Calculated properties

* CaPb₂PtO₆ (Cmmm, #65): DFT-r2SCAN interband ε2 (3 eV) 2.9, interband ε2 (5 eV) 3.5
* Nb₃Ir₄Ga (P4/mmm, #123): DFT-r2SCAN nearest neighbours (Ir–Ga) 2.61 Å, nearest neighbours (Nb–Ir) 2.79 Å
* Hg₂CrTa₂Se₆ (C2/m, #12): r2SCAN+rVV10 band centre from the Fermi level (filled shells, Se 4p) -3.72 eV
* LaPd₄Ga₂Al (R3̄m, #166): DFT-r2SCAN interband ε2 (3 eV) 6.7, interband ε2 (5 eV) 6.1
* Mo₂Be₃B₂ (C2/m, #12): DFT-r2SCAN interband ε2 (0.5 eV) 49, interband ε2 (0.75 eV) 43, interband ε2 (1 eV) 31, interband ε2 (1.25 eV) 25, interband ε2 (1.5 eV) 22, interband ε2 (2 eV) 21
* Ce₂AmBi₃ (P3̄m1, #164): r2SCAN+rVV10 plasma frequency 1.74 eV, rms Fermi velocity 1.80 ×10⁵ m/s, resistivity times mean free path 39.6 ×10⁻¹⁶ Ω m², lowest plasma frequency 1.33 eV, highest plasma frequency 1.92 eV, resistivity times mean free path along best axis 31.9 ×10⁻¹⁶ Ω m²
* Sr2ZnGa3Al4 (P-4m2): DFT-r2SCAN states at the Fermi level per eV per atom of its element (Sr 4d) 0.22, states at the Fermi level per eV per atom of its element (Zn 3d) 0.009, states at the Fermi level per eV per atom of its element (Ga 4s) 0.027, states at the Fermi level per eV per atom of its element (Ga 4p) 0.20, states at the Fermi level per eV per atom of its element (Al 3p) 0.17
* NaLiScCl₅ (C2/c, #15): DFT-HSE06 calculated least direct gap 5.26 eV, calculated band gap with spin-orbit coupling 5.25 eV
* C6H3N3O9 (P21): r2SCAN+rVV10 electron mass (at 17° from the normal to the bc plane) 6.3 m_e, electron mass (along b) 7.9 m_e, electron mass (at 17° from c) 21 m_e
* C₂₄H₂₀I₂N₄O₁₀ (P1̄, #2): r2SCAN+rVV10 energy above hull 327 meV/atom, cohesive energy 4.96 eV/atom, density 2.08 g/cm³, formation energy with spin-orbit coupling -0.251 eV/atom
* Sr4CoSbO8 (Cmmm), 121Sb Mössbauer spectrum: DFT-r2SCAN isomer shift against InSb (Sb) 8.16 mm/s, quadrupole coupling (Sb) -0.24 mm/s, field gradient Vzz (Sb) 0.54 ×10²¹ V/m², field gradient's asymmetry (Sb) 0.36
* CsRb₄NaBi₂ (P6̄m2, #187): r2SCAN+rVV10 field gradient Vzz (Cs) 16.4 ×10²¹ V/m², field gradient's asymmetry (Cs) 0.00, quadrupole coupling size (Cs) 1.36 MHz, highest NQR line (Cs) 0.291 MHz, field gradient Vzz (Na) 1.18 ×10²¹ V/m², field gradient's asymmetry (Na) 0.00